Simulation summary

compound; theory; shortest O–Mo bond length between adsorbate and surface [Å]; d_O–H of the adsorbed species [Å]
adsorbed OH on Mo(321); rev-vdW-DF2; 2.10; 0.97